revTPSS run on Zr2Ti2C3N in R3m, Nb substituting for Ti (next to 6 C), 25% Nb finished: mean density of states in a window of roughly ±0.4 eV centred on EF = 0.245 states/eV per atom
r2SCAN+D3(BJ) run on InSbSeTe2 in R3m finished: formation energy per atom = -0.3 eV/atom
vdW-DF-C09 run on IrSi2 (111) in Fm-3m, 13.1 Å film (remark: doubtful: it includes the strain energy of another functional's geometry) finished: surface energy γ = 1.5 J m-2
PET-OMAD-S (machine-learned potential) run on TaRu2Al (110) in P4/mmm, 6.5 Å film finished: surface energy γ = 2.6 J m-2
r2SCAN meta-GGA run on Li4Zn4AsP3 in P-43m finished: conduction-band effective mass = 0.30 m_e
GW (G0W0 from PBE) run on In2AlGaS6 in R3 finished: calculated bandgap = 1.8 eV
r2SCAN meta-GGA run on SnPb2SeTe2 (11-20) in P-3m1, 4.4 Å film finished: surface energy γ = 0.2 J m-2
DFT (PBE) run on Ge5STe4 in Cm, (010) surface, 4.2 Å film finished: surface energy γ = 0.2 J m-2
DFT (PBE) run on Ca2N in R-3m, (11-20) surface, 3.6 Å film finished: surface energy γ = 0.6 J m-2
DFT (PBE) run on beta-FeB (001), 8.0 Å film finished: surface energy γ = 2.7 J m-2
PET-OMAD-S (machine-learned potential) run on Hg2STe in R3m, Sb_Te defect, 1 in 7 finished: ΔE_sub = 0.8 eV
vdW-DF-C09 run on Cd4Mg2S3Se3 in P-3m1, As_S defect (next to 6 Mg), 1 in 9 (remark: doubtful: it includes the strain energy of another functional's geometry) finished: ΔE_sub = 3.2 eV
DFT (PBEsol) run on Si3C2Ge in I-4m2, Bi_Si defect (next to 4 C), 1 in 15 finished: mean density of states in a window of roughly ±0.4 eV centred on EF = 0.242 states/eV per atom
optB88-vdW run on PbSnSSe in Pmm2, neutral Pb_Sn defect, 32-atom cell finished: calculated gap between the highest occupied and lowest unoccupied levels = 0.029 eV
HSE06 hybrid DFT run on zinc-blende InN finished: calculated minimum direct band gap = 0.387 eV [expt.: band gap = 0.61 eV (zincblende, direct)]
PET-OMat-S (machine-learned potential) run on Ag in Fm-3m, (001) surface, 12.4 Å film finished: surface energy γ = 0.8 J m-2 [expt.: Ag (Fm-3m): mean surface energy = 1.14 J/m²]
PBEsol+D3(BJ) run on Mg2ZnO3 in P21/m, neutral V_O defect (next to 3 Mg and 3 Zn), 24-atom cell, from the pure elements (remark: doubtful: it includes the strain energy of another functional's geometry) finished: formation energy E_f = 5.7 eV
DFT (PBE) run on GeSiN2O in Cm, neutral O vacancy (next to 2 Ge), 30-atom cell, from the pure elements finished: formation energy E_f = 3.1 eV
vdW-DF-cx run on WMoTe4 in Pm (remark: doubtful: it includes the strain energy of another functional's geometry) finished: formation energy per atom = -0.1 eV/atom
DFT (PBEsol) run on ZrZn2Ga in P4/mmm, neutral Zn_Ga defect, 32-atom cell finished: mean density of states in a window of roughly ±0.4 eV centred on EF = 0.359 states/eV per atom
DFT (PBE) run on TiWTaC3 in Pm finished: lattice parameter a = 4.400 Å, unit-cell edge length b = 4.393 Å, lattice constant c = 6.940 Å
DFT (PBEsol) run on TaCu (11-20) in R-3m, 5.5 Å film (remark: doubtful) finished: mean density of states in a window of roughly ±0.2 eV centred on EF = 0.905 states/eV per atom
HSE06 hybrid DFT run on LiNbO2 in Cmcm, N_O defect, under -1% of biaxial strain in the (11-20) plane, 25% N (remark: doubtful) finished: calculated maximum gap around the Fermi energy = 1.265 eV, total spin moment ms of the cell = 0.389 μB, highest spin moment of any atom = 0.250 μB
r2SCAN meta-GGA run on ZrMoIr2Si2 in Pmn21, Pt substituting for Ir (site 1 of 2), 1 in 8 finished: lattice parameter a = 3.798 Å, unit-cell edge length b = 6.483 Å, lattice constant c = 7.344 Å, ⟨d⟩ from the doped site to its 4 NNs = 2.468 Å, per-atom volume change ΔV/V0 = 0.244 %